r²SCAN gives AgBSe$_2$ (space group I$\bar{4}$2d) a mass density of 6.01 g/cm3, an E$_{hull}$ (compound itself excluded from the hull) of 54 meV/atom and an atomization energy per atom of 3.66 eV atom⁻¹.

r2SCAN+rVV10 gives AlIrSe$_3$ (space group R$\bar{3}$) a mass density of 7.65 g/cm3, an E$_{hull}$ (compound itself excluded from the hull) of 117 meV/atom and an atomization energy per atom of 4.47 eV atom⁻¹.

revTPSS predicts that Zr2Ru3SiTe (space group R3m) has a mass density of 8.89 g/cm3.

r2SCAN+rVV10 gives TiNb$_2$Te (space group P4/nmm) a mass density of 7.37 g/cm3, an E$_{hull}$ (compound itself excluded from the hull) of 67 meV/atom, an atomization energy per atom of 5.58 eV atom⁻¹ and a total DOS at the Fermi energy of 0.73 per eV per atom.